{"compound": "thermally activated ALD of Ir on the (111) face of iridium by dosing Ir(EtCp)(1,5-COD), then NH3 and finally H2 in each cycle", "system": "doses: 10 Pa for 2 s then 100 Pa for 10 s then 100 Pa for 10 s, with 5 s purges, cod: 1,5-cyclooctadiene", "method": "a mean-field microkinetic model on rev-vdW-DF2 (worse than guessing on published processes)", "remark": "this model missed its lab check; the model has no sink for the precursor's carbon, so any that stays limits growth; rests on which adsorbates are assumed to crowd each other; the precursor may go on decomposing, so the real window may end far lower; the film may be impure", "lowest temperature of the ALD window (scanned from 50 to 400 °C) [°C]": 375}